- orthorhombic Sn3IrNi (100) [Pnma]: r²SCAN (remark: on (100), S next to Sn, H to Ir) energy barrier for dissociating gaseous H2S on the surface (r²SCAN) 0.12 eV, r2SCAN activation energy for dissociation of adsorbed H2S 0.30 eV, r2SCAN TS energy for H2S dissociation relative to the gas-phase molecule and clean surface 0.12 eV, adsorption energy ΔE_ads of H2S dissociated into neighboring fragments, calculated with r2SCAN -0.86 eV
- hexagonal TlSbO3 (0001) [P6322]: r2SCAN+rVV10 ionisation energy 5.54 eV
- tetragonal Nb4TaS4 [I4/m]: GGA-PBEsol ρ_calc 7.47 g/cm3, E_compound − E_competing phases 2 meV/atom, DOS at EF 0.46 per eV per atom
- Ba4Sr5Mn8GeO27 [R-3m]: HSE calculated E_gap 3.64 eV
- trigonal Zn7CuLi24P4 (0001) [P3m1]: GGA-PBEsol γ_surf 0.63 J m-2
- orthorhombic Ga2Zn3Ni5 [Cmmm]: r²SCAN total magnetic moment per atom 0.00 μB per atom
- orthorhombic Al4GaAs3P2 [Cmc21], germanium dopant on an arsenic site (GeAs): the study of a defect (r2SCAN, against HSE06's band edges) formation energy of the defect with the Fermi level at mid-gap, under growth conditions that favour it 0.52 eV
- tetragonal ThBi2O4Te [P4/mmm]: HSE volume per atom 18.1 Å^3/atom
- orthorhombic Zn3CaO4 [Pmn21]: HSE calculated E_gap 3.21 eV
- orthorhombic SnHfO4 [Pmmm]: the study of doping limits (r2SCAN, against HSE06's band edges) n-type doping limit below the conduction band minimum -1.13 eV
- Ba2InZrO5F [P4mm]: HSE calculated Eg^dir 5.08 eV, ρ_calc 6.39 g/cm3, E_compound − E_competing phases 61 meV/atom
- Cd3BeS4 [I-42m]: HSE calculated Eg^dir 2.71 eV, calculated band gap including spin-orbit coupling 2.68 eV
- tetragonal AlGaSb2 (114) [P-4m2]: r2SCAN+rVV10 ionisation energy 4.90 eV
- Bi3Ge5PoO15(BO3) [P1]: r2SCANh volume per atom 14.6 Å^3/atom
- tetragonal HgCoVTi [P4/nmm]: r²SCAN bulk modulus 125 GPa
- CdZn2Cl5 [C2/m]: r2SCAN+rVV10 formation energy per atom -1.31 eV atom⁻¹
- orthorhombic PaCrO5 [Pbcm]: r²SCAN volume per atom 13.4 Å^3/atom
- orthorhombic ScC (210) [Pnma]: the study of a molecule's splitting in DFT (r2SCAN, on a path from the gas that only a learned potential relaxed) (remark: on (210)) energy barrier for dissociating gaseous H2 on the surface (r²SCAN) 0 eV
- cubic RhFe3Zn2O8 [P4332]: r2SCAN+U volume per atom 10.8 Å^3/atom
- trigonal GeSiO4 [P3121]: r2SCAN+rVV10 total magnetic moment per atom 0.00 μB per atom
- orthorhombic WCs3AsSe3 (001) [Pnma]: r²SCAN γ_surf 0.20 J m-2
- tetragonal Ga2LuKS5 [P-4m2]: r2SCAN+rVV10 volume per atom 22.4 Å^3/atom
- monoclinic CdLi6Ge3Te2S8 [C2]: r²SCAN ρ_calc 3.27 g/cm3, E_compound − E_competing phases 16 meV/atom, cohesive energy per atom 3.45 eV atom⁻¹
- trigonal Ti9O2N4 [P-3c1]: r²SCAN volume per atom 11.1 Å^3/atom
- ThPo2 [Pnma]: r²SCAN bulk modulus 38 GPa
- cubic RuTeSe [P213]: r2SCAN+rVV10 bulk modulus 137 GPa
- hexagonal MgSrSbCl [P63mc]: r2SCAN+rVV10 shear modulus 17 GPa, Young's modulus E 44 GPa
- orthorhombic RuSc3C4 [Immm]: r²SCAN ρ_calc 5.12 g/cm3, E_compound − E_competing phases -93 meV/atom, cohesive energy per atom 6.69 eV atom⁻¹, DOS at EF 0.32 per eV per atom
- cubic BiRu4Zr3 (111) [Im-3m]: r2SCAN+rVV10 γ_surf 2.08 J m-2
- tetragonal GeSi4As [I41/a]: r2SCAN+D4 total magnetic moment per atom 0.00 μB per atom
- GeWO4 [P21/c]: r²SCAN bulk modulus 68 GPa
- ZrSi2-type HfSi2: r²SCAN ρ_calc 8.03 g/cm3, E_compound − E_competing phases 10 meV/atom, cohesive energy per atom 5.79 eV atom⁻¹, DOS at EF 0.21 per eV per atom; vs observed: density 8.03 g/cm³ (theoretical density)